crystal  space group  system  functional  remark  result
Sc3In3GaN7  R3m  -  GGA-PBEsol  -  formation energy per atom -0.83 eV atom⁻¹
2H-LiNbS2  P63/mmc  -3.6% uniaxial strain along [11-20]  HSE  -  calculated direct gap E_g,dir 2.172 eV
Li5BiO  F-43m  -  r²SCAN  -  hole effective mass m_h* harmonically averaged over directions 0.203 mₑ
ordered AlP0.5As0.5  R3m  -  r²SCAN  -  calculated direct gap E_g,dir 2.639 eV
V2InC  P6_3/mmc  -3% (0001) biaxial strain  r²SCAN  -  ε_zz (z normal to the (0001) plane) 2.075 %
SnSSe  P2/m  -  DFT-LDA  -  formation energy per atom -0.42 eV atom⁻¹
B2 cobalt monosilicide  -  -  GGA-PBE  -  density of states within about 0.2 eV of the Fermi energy 0.841 states/eV per atom; spin polarisation in the vicinity of the Fermi level -56.94 %; maximum site-projected spin moment 0.572 μB; total energy with respect to the P213 structure 203.2 meV/atom
Hf2ZrS6  -  nanosheet, -1% in-plane biaxial strain  PET-OMat-S (machine-learned potential)  -  strain energy E_s 2.337 meV/atom; mean normal membrane stress (tension positive) -0.987 N/m
InGa2N3  I-4m2  uniaxial strain ∥ [001]: +1%  GFN1-xTB (tight binding)  -  lowest optical phonon frequency at Γ (imaginary shown as negative) 89.39 cm-1
SiGe  P21/m  +2% biaxial strain in the (001) plane, other dimensions held  r²SCAN  -  hole effective mass m_h* harmonically averaged over directions 0.145 mₑ; strain energy E_s 10.96 meV/atom; average in-plane stress (tensile positive) 3.936 GPa
AgAu2Sn  Pmm2  -  GGA-PBE  -  cell volume per atom 19.9 A^3/atom
Ba2TiSnO6  P4/mmm  uniaxial strain ∥ [110]: +4.5%  GGA-PBEsol  doubtful  effective mass of electrons 0.68 mₑ